Calculated properties

LaSc2O4 (Cmcm) / r2SCAN / daylight transmittance of a 10 nm film 91 % / hyperbolic spectral bandwidth Δ(ħω) 0.37 eV / average imaginary part of the interband relative permittivity (800–2500 nm) 8.4
YIrZn11 (C2/m) / r2SCAN / atomic volume 15.2 Å^3/atom
KBaCrO4 (Pnma) / r2SCAN+U / formation energy per atom -2.45 eV per atom
Sc5Mg4Zr (P4/mmm) / r2SCAN (remark: metallic, and in good metals electrons carry most of the heat) / K/μ 2.07 / speed of sound (longitudinal) 5.53 km s⁻¹ / transverse wave speed cT 3.00 km s⁻¹ / average elastic wave velocity vm 3.35 km s⁻¹ / characteristic Debye temperature Θ 348 K / minimum lattice thermal conductivity 0.78 W m⁻¹ K⁻¹
MgMnSi4O10 (P4/ncc) / r2SCAN+U shifted to the HSE06 gap / direct optical absorption onset E_onset at 1 μm⁻¹ 6.37 eV / calculated absorption onset relative to the band gap 1.97 eV / direct optical absorption onset E_onset at 10 μm⁻¹ 7.65 eV / direct absorption coefficient at 589 nm 0.00 per μm / photovoltaic efficiency limit of a 0.5 μm film from direct optical transitions 0.0 %
CeGe2O6 (C2/c) / r2SCAN shifted to the HSE06 gap / refractive index extrapolated to infinite wavelength 1.81 / electronic contribution to the dielectric constant 3.27 / RI at 589 nm 1.85 / birefringence in the long-wavelength limit 0.089 / 589 nm birefringence 0.102 / νd 24
K3Fe(PO4)2 (P-3m1) / r2SCAN+U / maximum sphere-projected spin moment 4.09 μ_B
LaMg4Cu2 (P42/mnm) / r2SCAN / ωp 3.63 eV / root mean square (RMS) electron velocity on the Fermi surface 4.83 ×10⁵ m/s / ρλ 20.3 ×10⁻¹⁶ Ω m² / ħω_p,min 3.20 eV / largest intraband plasma frequency 4.37 eV / resistivity × MFP along the best axis 14.8 ×10⁻¹⁶ Ω m²